monoclinic InGa6P4Sb3 (Cm); r2SCAN+D4; median optical transition energy E_med 3.825 eV
orthorhombic CsPbBr3, uniaxial strain ∥ [010]: -2.4%, transverse dimensions constant; r²SCAN; median optical transition energy E_med 6.433 eV; total energy per atom referenced to zero strain 2.214 meV atom⁻¹; tension-positive uniaxial stress -0.707 GPa
tetragonal Ba3ZnAs2O (P4/mmm), under 0.5 GPa; PBEsol; median optical transition energy E_med 3.423 eV
trigonal PtTl2F6 (P-3m1), ε_[1-100] = +3%, uniaxial; HSE06+BSE; median optical transition energy E_med 6.889 eV
tetragonal ZnLuAlSe4 (I-4); PBEsol; median optical transition energy E_med 5.154 eV
monoclinic Zn2Cd2S2SeTe (C2); r²SCAN; median optical transition energy E_med 5.591 eV
orthorhombic BaSnO2 (Pmmn); HSE06+BSE; median optical transition energy E_med 5.394 eV
trigonal SnPt2S4Se2 (P3m1); MS2; median optical transition energy E_med 3.207 eV
double perovskite Sr2AlTaO6 (Fm-3m); r²SCAN; median optical transition energy E_med 9.722 eV
tetragonal K2MgCl2I2 (I4/mmm), under 0.5 GPa; PBEsol; median optical transition energy E_med 7.824 eV
Ca2Ga2O5 (Ima2), +2.4% uniaxial strain along [010]; PBEsol; median optical transition energy E_med 8.590 eV; total energy per atom referenced to zero strain 3.505 meV atom⁻¹; tension-positive uniaxial stress 4.070 GPa
orthorhombic InSeCl (Pmmn), using the ScSeCl cell parameters; r2SCAN+D3(BJ); median optical transition energy E_med 5.798 eV